Computed values

At the r2SCAN meta-GGA level, ordered In0.5Al0.5P (space group P-4m2, #115) shows a unit cell dimension a of 4.014 Å, a c lattice constant of 5.689 Å, a density of 3.692 g/cm3, a mean NN distance of 2.425 Å, a minimum distance from In to its nearest neighbors of 2.536 Å and a maximum first-shell bond length around indium of 2.536 Å.

At the PET-MAD-S 1.6 (machine-learned potential) level, CsKHfF6 (space group P312, #149) shows an E_form of -3.69 eV atom⁻¹.